- near-interface Si dangling bond with three C back-bonds at SiO₂/4H-SiC(112̄0), 0.8 Å into the 4H-SiC from interface 1, total charge 0, reaction: Si• + H2 → Si-H + H: HSE (remark: one path at one site in one model; this method missed its lab check) energy of the initial state relative to the neutral dangling bond alone and H2 in the gas 0.12 eV, energy of the transition state relative to the neutral dangling bond alone and H2 in the gas 0.81 eV, energy of the final state relative to the neutral dangling bond alone and H2 in the gas 0.74 eV, reaction energy from separated reactants to separated products 0.66 eV
- threefold-coordinated Si with two O and one Si neighbours and an unpaired dangling bond, near the SiO₂/Si(111) interface, 1.4 Å into the amorphous SiO2 from interface 1, total charge 0, reaction: Si• + H2 → Si-H + H: RPBE (remark: one path at one site in one model; the released atom ends up bonded, not free; an end point may not be fully relaxed; the same calculation in HSE06 missed its lab check) energy of the initial state relative to the neutral dangling bond alone and H2 in the gas 0.27 eV, reaction energy from separated reactants to separated products 0.95 eV